With MS0, we obtain for trigonal Sn2Ge3C (space group P3m1) (remark: doubtful: it includes the strain energy of another functional's geometry) a formation energy from the elements of 0.44 eV atom⁻¹. Calculations on orthorhombic W2TaSi6 (space group Fmmm) with r²SCAN+SOC yield a formation energy from the elements of -0.31 eV atom⁻¹. With RPA@r²SCAN, we obtain for rhombohedral Hf2SnC (space group R3m) a formation energy from the elements of -0.80 eV atom⁻¹. With r²SCAN+SOC, we obtain for monoclinic CsK2Rb2F5 (space group C2/m) a formation energy from the elements of -2.88 eV atom⁻¹. Calculations on monoclinic K2CaHfS4 (space group P2/m) with BEEF-vdW yield a formation energy from the elements of -1.74 eV atom⁻¹. With r2SCAN, we obtain for hexagonal Ti4RuAlN2 (space group P-6m2) a formation energy from the elements of -1.24 eV atom⁻¹. With PBEsol, we obtain for Ca2Pd3Ag (space group R-3m) a formation energy from the elements of -0.60 eV atom⁻¹. With PBEsol, we obtain for monoclinic Cd3Zn3S2Se4 (space group Cm) a formation energy from the elements of -0.64 eV atom⁻¹.